First-principles data

compound  space group  functional  result
LiNaPb2Br4Cl2  P1  r²SCAN  hole conductivity effective mass (directional harmonic mean) 1.280 m₀; LiNaPb2Cl6–LiNaPb2Br6 mixing energy (R3 endmembers as reference) 4.928 meV/atom
MgSO4  Pmn2_1  HSE  calculated max. energy gap near E_F 7.811 eV; calculated ε(lowest unoccupied) − ε(highest occupied) 7.811 eV